| compound | case | method | remark | result |
|---|---|---|---|---|
| amorphous InZnO_x (In/Zn = 1/3) | O atom (bonded to 2 In and 2 Zn; 2.47 Å from the defect) at interstitial H (charge -1; as a hydroxyl; nearest metals Zn at 2.4 Å, In at 2.5 Å, Zn at 2.6 Å, In at 2.6 Å and Zn at 2.8 Å) | HSE06 on r2SCAN geometries | such values missed their lab check; a learned potential made the glass; metals trap two of the electrons, and in HSE06 such forms are almost never as stable as charge +1; includes a lasting rearrangement of the glass | nuclear quadrupole coupling constant C_Q of ¹⁷O -2.46 MHz |
| amorphous-phase InGaZnO4 | O atom (bonded to 1 In and 3 Zn; 3.90 Å from the defect) at an O vacancy holding one H (charge +1; as H on metal; the missing O was bonded to 1 In, 1 Ga and 1 Zn; nearest metals Ga at 1.8 Å, Zn at 2.1 Å, In at 2.4 Å, Zn at 3.0 Å and Ga at 3.5 Å) | r2SCAN meta-GGA | such values missed their lab check; a learned potential made the glass; includes a lasting rearrangement of the glass | nuclear quadrupole coupling constant C_Q of ¹⁷O 1.77 MHz; quadrupole asymmetry parameter η 0.78 |
| amorphous phase of In-Ga-Zn-O with 2:1:2 cation stoichiometry | O atom (bonded to 2 In and 1 Zn at 1.88 to 2.15 Å), quenched sample no. 1, free of defects | LAK on r2SCAN geometries | such values missed their lab check; a learned potential made the glass | nuclear quadrupole coupling constant C_Q of ¹⁷O 5.18 MHz |
| amorphous InGaO_x (In/Ga = 3/1) | O atom (bonded to 3 In at 2.09 to 2.21 Å), quenched sample no. 3, free of defects | LAK on r2SCAN geometries | such values missed their lab check; a learned potential made the glass | nuclear quadrupole coupling constant C_Q of ¹⁷O 4.50 MHz |
| amorphous Ga-Zn oxide (Ga:Zn = 1:2) | O atom (bonded to 1 Ga and 3 Zn; 2.79 Å from the defect) at interstitial H (charge -1; as H on metal; nearest metals Zn at 1.6 Å, Zn at 1.8 Å, Ga at 2.8 Å, Ga at 2.9 Å and Ga at 3.1 Å) | r2SCAN meta-GGA | such values missed their lab check; a learned potential made the glass; usually not the lowest form at this charge | nuclear quadrupole coupling constant C_Q of ¹⁷O 2.21 MHz; quadrupole asymmetry parameter η 0.45 |
| amorphous phase of In-Ga-Zn-O with 1:2:1 cation stoichiometry | O atom (bonded to 1 Ga and 2 Zn at 1.84 to 1.97 Å), quenched sample no. 2, free of defects | r2SCAN meta-GGA | such values missed their lab check; a learned potential made the glass | nuclear quadrupole coupling constant C_Q of ¹⁷O 5.16 MHz; quadrupole asymmetry parameter η 0.52 |
| amorphous InZnO_x (In/Zn = 1/1) | O atom (bonded to 3 In and 1 Zn; 3.63 Å from the defect) at an O vacancy (charge 0; the missing O was bonded to 1 In and 3 Zn; nearest metals In at 1.7 Å, Zn at 1.7 Å, Zn at 1.7 Å, Zn at 2.6 Å and Zn at 3.3 Å) | r2SCAN meta-GGA | such values missed their lab check; a learned potential made the glass | nuclear quadrupole coupling constant C_Q of ¹⁷O -2.79 MHz; quadrupole asymmetry parameter η 0.43 |
| amorphous-phase In2O3 | O atom (bonded to 4 In; 2.22 Å from the defect) at interstitial H (charge -1; as a hydroxyl; nearest metals In at 2.5 Å, In at 2.5 Å, In at 2.6 Å, In at 2.8 Å and In at 2.8 Å) | HSE06 on r2SCAN geometries | such values missed their lab check; a learned potential made the glass; it may ionize in a larger cell; metals trap two of the electrons, and in HSE06 such forms are almost never as stable as charge +1; includes a lasting rearrangement of the glass; the sign means little, as η is near 1 | nuclear quadrupole coupling constant C_Q of ¹⁷O 1.17 MHz |
| amorphous InZnO_x (In/Zn = 2/1) | O atom (bonded to 3 In and 1 Zn; 3.05 Å from the defect) at an O vacancy holding one H (charge -1; as H on metal; the missing O was bonded to 3 In and 1 Zn; nearest metals Zn at 1.8 Å, In at 1.8 Å, In at 2.2 Å, Zn at 2.9 Å and In at 3.2 Å) | LAK on r2SCAN geometries | such values missed their lab check; a learned potential made the glass; it may ionize in a larger cell; metals trap two of the electrons, and in HSE06 such forms are almost never as stable as charge +1; the sign means little, as η is near 1 | nuclear quadrupole coupling constant C_Q of ¹⁷O -1.85 MHz |
| amorphous phase of In-Ga-Zn-O with 3:1:1 cation stoichiometry | O atom (bonded to 3 In and 1 Ga; 3.45 Å from the defect) at an O vacancy (charge 0; the missing O was bonded to 2 In and 2 Zn; nearest metals In at 1.8 Å, Zn at 2.0 Å, Zn at 2.1 Å, In at 2.4 Å and Zn at 3.2 Å) | r2SCAN meta-GGA | such values missed their lab check; a learned potential made the glass | nuclear quadrupole coupling constant C_Q of ¹⁷O -1.66 MHz; quadrupole asymmetry parameter η 0.26 |
| amorphous phase of In-Ga-Zn-O with 3:1:2 cation stoichiometry | O atom (bonded to 2 In and 2 Zn at 1.93 to 2.22 Å), quenched sample no. 2, free of defects | r2SCAN with semicore states | such values missed their lab check; a learned potential made the glass | nuclear quadrupole coupling constant C_Q of ¹⁷O 3.45 MHz |
| amorphous In-Ga-Zn oxide (In:Ga:Zn = 1:3:2) | O atom (bonded to 2 Ga and 1 Zn at 1.81 to 2.07 Å) (the higher in coupling of 2 such), defect-free, quenched sample 7 | r2SCAN with semicore states | such values missed their lab check; a learned potential made the glass | nuclear quadrupole coupling constant C_Q of ¹⁷O 5.33 MHz |
| amorphous In-Ga-Zn oxide (In:Ga:Zn = 2:2:1) | O atom (bonded to 2 Ga and 1 Zn; 2.83 Å from the defect) at interstitial H (charge +1; as a hydroxyl; nearest metals Ga at 2.4 Å, In at 2.5 Å, Zn at 2.8 Å, Ga at 2.9 Å and In at 3.4 Å) | HSE06 on r2SCAN geometries | such values missed their lab check; a learned potential made the glass | nuclear quadrupole coupling constant C_Q of ¹⁷O 3.92 MHz |
| amorphous phase of In-Ga-Zn-O with 10:1:1 cation stoichiometry | O atom (bonded to 2 In and 1 Ga; 3.73 Å from the defect) at interstitial H (charge -1; as a hydroxyl; nearest metals In at 2.4 Å, In at 2.5 Å, In at 2.6 Å, In at 2.9 Å and In at 3.1 Å) | r2SCAN meta-GGA | such values missed their lab check; a learned potential made the glass; it may ionize in a larger cell; metals trap two of the electrons, and in HSE06 such forms are almost never as stable as charge +1 | nuclear quadrupole coupling constant C_Q of ¹⁷O 4.71 MHz; quadrupole asymmetry parameter η 0.28 |
| amorphous phase of In-Ga-Zn-O with 5:1:3 cation stoichiometry | O atom (bonded to 1 In and 2 Zn; to 2 In and 2 Zn without the defect; 3.71 Å from the defect) at an O vacancy holding two H (charge +2; as one H on metal and a hydroxyl; the missing O was bonded to 2 In and 1 Zn; nearest metals In at 2.0 Å, In at 2.1 Å, Zn at 2.3 Å, In at 3.2 Å and Zn at 3.3 Å) | r2SCAN meta-GGA | such values missed their lab check; a learned potential made the glass | nuclear quadrupole coupling constant C_Q of ¹⁷O -3.56 MHz; quadrupole asymmetry parameter η 0.84 |
| amorphous phase of In-Ga-Zn-O with 4:1:1 cation stoichiometry | O atom (bonded to 3 In; 3.98 Å from the defect) at interstitial H (charge -1; as a hydroxyl; nearest metals In at 2.4 Å, In at 2.4 Å, In at 2.5 Å, In at 2.9 Å and Ga at 3.0 Å) | r2SCAN meta-GGA | such values missed their lab check; a learned potential made the glass; metals trap two of the electrons, and in HSE06 such forms are almost never as stable as charge +1; includes a lasting rearrangement of the glass | nuclear quadrupole coupling constant C_Q of ¹⁷O 4.65 MHz; quadrupole asymmetry parameter η 0.05 |